DFT results

At the optB86b-vdW level, AsPTe3 in C2/m, no. 12 (remark: doubtful: the gap is so narrow that the bands may be inverted) shows a hole effective mass (harmonic mean over directions) of 0.126 m₀.
At the LDA level, ZnCd3Te2Se2 in Cmm2, no. 35 shows a hole effective mass (harmonic mean over directions) of 0.128 m₀, a VRH shear modulus G of 17.89 GPa, an aggregate Young's modulus Y (VRH) of 48.34 GPa and an ω_max(Γ) of the simulation cell of 195.0 cm-1.
At the GGA-PBEsol level, the indium gallium aluminum nitride In3GaAl2N6 in Cm, no. 8 shows a hole effective mass (harmonic mean over directions) of 0.400 m₀.
According to LDA, Ga2InAlSc2N6 in C2, no. 5 (remark: doubtful) has a hole effective mass (harmonic mean over directions) of 0.510 m₀.
At the GGA-PBE level, Zn4Mg4TeSe7 in Pm, no. 6 shows a hole effective mass (harmonic mean over directions) of 0.509 m₀ and an energy relative to the composition-weighted average of MgZnSe2 and MgZnTe2 in their P3m1 forms of 21.84 meV atom⁻¹.
According to PBE+SOC, AlGaInYN4 in Cm, no. 8 has a hole effective mass (harmonic mean over directions) of 1.686 m₀.
At the GGA-PBE level, ScAlO3 (scandium aluminate) in R-3c, no. 167 shows a hole effective mass (harmonic mean over directions) of 0.922 m₀ and an ω_max(Γ) of the simulation cell of 729.1 cm-1.
According to PBE+rVV10L, SnGeSi14 in Cm (remark: doubtful: the gap is so narrow that the bands may be inverted) has a hole effective mass (harmonic mean over directions) of 0.221 m₀.